Compound & Space group & Method & Result \\
\hline
PtAu & P4/mmm & PET-OMAD-S (machine-learned potential) & Debye temperature from elastic wave velocities 173.3 K \\
In2GaAlSb4 & P-4m2 & DFT-PBEsol & Hill shear modulus 23.92 GPa; polycrystalline Young's modulus (Hill) 61.25 GPa; elastic constant C$_{11}$ 82.28 GPa; elastic constant C$_{12}$ 22.48 GPa; elastic constant C$_{13}$ 35.36 GPa \\